Formula, Space group, Case, Functional, Distance between He and its closest neighboring atom at the core [Å], "Löwdin Q(He), core site [e]", Core-centre distance of the minimum-energy site [Å], "Excess Voronoi volume of the lowest-energy site, evaluated in the undecorated dislocation core [%]"
Mo (molybdenum), "Im-3m, #229", "helium interstitial at an edge dislocation with Burgers vector b = 1/2⟨111⟩, slip vector 1/2⟨111⟩ on (110), line sense along ⟨112⟩, one defect per 7.7 Å of dislocation length", GGA-PBEsol, 1.77, 0.17, 1.4, 6.8